Computed values

formula & system & method & remark & initial-state O 1s binding-energy shift (relative to its element's mean in the defect-free film) [eV] & initial-state O 1s binding-energy shift (relative to the same atom without the defect) [eV] \\
\hline
amorphous InGaZnO4 of low density (4.75 g/cm³) & O atom (bonded to 2 Ga and 1 Zn; 2.74 Å from the defect) at an O vacancy holding one H (charge +1; as H on metal; the missing O was bonded to 1 Ga and 2 Zn; nearest metals Ga at 1.8 Å, Zn at 2.1 Å, Zn at 2.8 Å, In at 3.1 Å and Ga at 3.7 Å) & r2SCAN & not checked against measurements; a learned potential made the glass; without the cell's charged background, about 0.2 eV higher per unit of positive charge; with the core hole its sign may differ & 1.33 & 0.09 \\